Simulation summary

[HSE06] InSb (No. 63), ε_biax = +3.6% in the (010) plane: density of electronic states g(E) within roughly 0.4 eV on either side of the Fermi level = 0.349 states/eV per atom, strain energy = 13.16 meV per atom, average in-plane normal stress (+ tensile, − compressive) = 1.991 GPa
[BEEF-vdW] LiSe3S5 (No. 1) (remark: doubtful: this method may have relaxed the cell to another structure than the given one): density of electronic states g(E) within roughly 0.4 eV on either side of the Fermi level = 0.204 states/eV per atom